* diamond cubic Si (space group Fd-3m), (Ga_Si + Zn_Si) complex, charge 0, spin 1/2, about Cs symmetry, nucleus: Zn with 3 Si at 2.32 to 2.40 Å, part of the defect, 2.39 Å from the atom with the most spin: DD-PBE0 on HSE06 geometries (remark: probably depends on the cell's size; the isotropic part lacks core polarization) isotropic hyperfine coupling constant of ⁶⁷Zn -12.4 MHz, ⁶⁷Zn anisotropic hyperfine constant b (A∥ = a + 2b) 7.37 MHz
* Ga1 In1 O4 Zn1 (space group P2/m), (Sn_Ga + V_Ga) complex, Ga and Zn ordered in rows, charge -1, spin 1/2, about C1 symmetry, nucleus: Zn with 4 O at 1.96 to 1.99 Å, 1.99 Å from the atom with the most spin: HSE06 (remark: this charge is never the stable one; the isotropic part lacks core polarization) isotropic hyperfine coupling constant of ⁶⁷Zn -16.0 MHz, ⁶⁷Zn anisotropic hyperfine constant b (A∥ = a + 2b) -1.29 MHz
* wurtzite ZnO, (N_O + V_Zn) complex, charge 0, spin 1/2, about C1 symmetry, nucleus: Zn with 4 O at 1.94 to 2.06 Å, 2.89 Å from the atom with the most spin: PBEsol on HSE06 geometries (remark: this charge is never the stable one; the isotropic part lacks core polarization) isotropic hyperfine coupling constant of ⁶⁷Zn 0.72 MHz, ⁶⁷Zn anisotropic hyperfine constant b (A∥ = a + 2b) 1.01 MHz